Computed values

According to r2SCAN+rVV10 with HSE06 band edges, the Cmcm CaSO4 (100)/I4/mmm Ba2ZnN2 (101) interface has a ΔEv (CaSO4 relative to Ba2ZnN2) of -5.24 eV and a ΔEc (CaSO4 relative to Ba2ZnN2) of 1.79 eV.
According to r2SCAN, the a-ZrO2/crystalline Zr3Ta interface, with 4.5 interfacial O atoms per nm² (remark: a learned potential made the glass; this method failed its lab check) has an effective metal work function of 3.639 eV.